Computed values

- GaN [P63mc], recoiling Ga atom, wurtzite structure, bonded to 4 N, 192-atom cell at 0 K, kicked about 3° off [0001], 3° from pointing at a bonded neighbour, on a line that passes 0.1 Å from the N atom 1.9 Å ahead, one trajectory after a recoil of 42.8 eV: r2SCAN molecular dynamics distance of the struck atom from its site (at 5.17 fs) 0.55 Å, distance of the struck atom from its site (at 8.34 fs) 0.85 Å, distance of the struck atom from its site (at 11.91 fs) 1.11 Å, distance of the struck atom from its site (at 17.6 fs) 1.45 Å, distance of the struck atom from its site (at 25.89 fs) 1.88 Å, distance of the struck atom from its site (at 38.15 fs) 2.17 Å
- glassy In<sub>2</sub>O<sub>3</sub>, O atom (bonded to 3 In; 3.31 Å from the defect) at an O vacancy (charge +2; the missing O was bonded to 3 In; nearest metals In at 2.3 Å, In at 2.4 Å, In at 3.3 Å, In at 3.4 Å and In at 4.0 Å): r2SCAN meta-GGA (remark: not checked against measurements; a learned potential made the glass; includes a lasting rearrangement of the glass; without the cell's charged background, about 0.2 eV higher per unit of positive charge; with the core hole its sign may differ) initial-state O 1s binding-energy shift (relative to its element's mean in the defect-free film) -0.22 eV, initial-state O 1s binding-energy shift (relative to the same atom without the defect) 0.15 eV
- Mo(CH<sub>3</sub>NCH<sub>2</sub>)* dissociation to Mo* + CH<sub>3</sub>NCH<sub>2</sub>* on the Si-terminated (110) surface of Mo<sub>3</sub>Si with a precoverage of 17.7 Si per nm², 1.35 nm² cell: optB88-vdW//rev-vdW-DF2 (remark: this method puts whole depositions too far uphill; the surface itself rearranges; an adsorbed state may be short-lived; the search may have missed a lower arrangement of the layer) reaction energy (each species adsorbed separately) 0.15 eV
- gaseous InMe(NiPr2), name: (diisopropylamido)(methyl)indium: binary-encounter-Bethe (BEB) theory on Hartree-Fock orbitals with an ωB97M-V threshold (remark: this method missed its lab check) peak total electron-impact ionization cross section 25.3 Å²
- glassy InGaZnO<sub>4</sub>, interstitial H (charge +1): r2SCAN meta-GGA (remark: not checked against measurements; a learned potential made the glass; without the cell's charged background, about 0.2 eV higher per unit of positive charge; with the core hole its sign may differ; some sites aren't minima in HSE06; some sites include a lasting rearrangement of the glass) initial-state O 1s binding-energy shift (averaged over the O other than a hydroxyl's within 4 Å of the defect, relative to the same atoms without it, mean over 66 sites) 0.08 eV, initial-state O 1s binding-energy shift (averaged over the O other than a hydroxyl's within 4 Å of the defect, relative to the same atoms without it, lowest of 66 sites) -0.31 eV, initial-state O 1s binding-energy shift (averaged over the O other than a hydroxyl's within 4 Å of the defect, relative to the same atoms without it, highest of 66 sites) 0.23 eV
- rhombohedral YOF [R-3m], calcium substituting for yttrium: r2SCAN meta-GGA Bader charge of the Ca atom (defect charge +2) 1.64 e, Bader charge of the Ca atom (defect charge -1) 1.63 e
- β-Ga<sub>2</sub>O<sub>3</sub>, complex of lithium substituting for gallium and titanium substituting for gallium, charge 0, spin 1/2, on the Ga site with 4 O at a mean 1.84 Å and the Ga site with 6 O at a mean 2.00 Å, about C1 symmetry, nucleus: Ga with 4 O at 1.82 to 1.86 Å, 3.3 Å from the atom with the most spin: PBEsol on HSE06 geometries quadrupole coupling eQVzz/h of ⁶⁹Ga 16.4 MHz, net spin on the atom (in its Voronoi cell) -0.001 electrons
- oxygen interstitial near the heterointerface of an amorphous HfO<sub>2</sub> film on amorphous In<sub>2</sub>O<sub>3</sub>, 1.0 Å into the amorphous In2O3 from interface 1, bonded to 1 Hf + 2 In at charge +2, bonded to 2 Hf + 2 In at charge -2, Fermi level at the VBM of amorphous In2O3, against O2 molecules: HSE06 hybrid DFT (remark: one site in one model; not converged with the cell's size; not checked against measurements) formation energy (charge +1) 0.10 eV